{"compound": "Bi2O2S", "space_group": "No. 139", "system": "neutral S on the Bi site (S_{Bi}), 25-atom cell, from the pure elements", "method": "DFT (PBE)", "remark": "doubtful: it includes the strain energy of another functional's geometry", "defect formation energy [eV]": 2.52}
{"compound": "Co4NbW", "space_group": "No. 216", "system": "neutral W on the Co site (W_{Co}), 24-atom cell, from the pure elements", "method": "MACE-MPA-0 (machine-learned potential)", "defect formation energy [eV]": 0.76}
{"compound": "TiTaNbAl9", "space_group": "Fmm2", "system": "neutral Al vacancy (next to 8 Al, 1 Nb, 2 Ta and 1 Ti), 36-atom cell, from the pure elements", "method": "DFT (r2SCAN)", "defect formation energy [eV]": 2.45}
{"compound": "ordered NbAs0.25P0.75", "space_group": "No. 8", "system": "neutral Nb vacancy (V_{Nb}) (site 2 of 4), 24-atom cell, from the pure elements", "method": "AM05", "remark": "doubtful: it includes the strain energy of another functional's geometry", "defect formation energy [eV]": 4.71}
{"compound": "Al2Ru", "space_group": "No. 123", "system": "neutral interstitial Ru (Ru_{i}), 24-atom cell, Ru-rich", "method": "DFT (PBEsol)", "defect formation energy [eV]": -0.75}
{"compound": "As2GaIn4P3", "space_group": "No. 8", "system": "neutral interstitial P (P_{i}), 30-atom cell, from the pure elements", "method": "DFT (PBEsol)", "defect formation energy [eV]": 2.68}
{"compound": "GeO6SiSn", "space_group": "No. 1", "system": "neutral O vacancy (V_{O}) (site 1 of 6), 27-atom cell, from the pure elements", "method": "PBEsol+D3(BJ)", "remark": "doubtful: it includes the strain energy of another functional's geometry", "defect formation energy [eV]": 3.66}
{"compound": "CoFeNiPt", "space_group": "No. 123", "system": "neutral Ni on the Pt site (Ni_{Pt}), 32-atom cell, from the pure elements", "method": "DFT (PBE)", "defect formation energy [eV]": 0.16}